DFT results

Calculations on a polar o-phase (Pca21) Hf$_{0.5}$Zr$_{0.5}$O$_{2}$ (111) film with 5 layers of metal ions and vacuum on both sides (polar axis c, Hf and Zr in alternate planes, with 4 × (O replaced by 2 F) on each face per 45 Å² cell) with one-shot HSE06 on r²SCAN+rVV10 orbitals and geometries (remark: not checked against measurements; includes the effect of the field from its faces' net charge) yield a slab excess energy over the bulk crystal and isolated HF and H$_{2}$O at 0 K, divided by the combined area of both faces of -1.032 J m-2, a ΔE vs. bulk m-phase (P21/c) and free HF and H$_{2}$O at 0 K of -226.2 meV per cation and an oxygen-to-fluorine substitution energy of the bare film per O replaced by 2 F (reactant HF, byproduct H$_{2}$O, negative if favorable) of -1.648 eV.